First-principles data

At the PBEsol on HSE06 geometries level, the V_{O}-V_{Zr} complex in monoclinic O2Zr (P21/c) (charge -3, spin 1/2, on the O site with 3 Zr at a mean 2.09 Å, about C1 symmetry, nucleus: Zr with 6 O at 2.05 to 2.27 Å, 3.43 Å from the atom with the most spin) (remark: hardly checked against measurements for such a metal; much of the isotropic part may be the PAW potential's error; the isotropic part is numerically unsure by about 3 MHz; the orbital term is left out, and may be large; the isotropic part lacks core polarization) shows an isotropic hyperfine parameter a for zirconium-91 of -58.8 MHz.